DFT results

3C-carborundum, substitutional Er impurity at the C site, q = +3, Er relaxed off-site to a vacancy–interstitial-like geometry, no electron–phonon scattering, defect density 1e20 cm⁻³ / PBEsol (partly with r2SCAN force constants) + T-matrix and Boltzmann transport (remark: the same calculation in r2SCAN missed its lab check on dopants that give free carriers; the defect's scattering is probably a little low; may not be converged in the phonon mesh; from a small supercell, whose images affect the defect strongly) / κ_lat at 300 K with the defect modeled as a pure force-constant perturbation: 174 W/m-K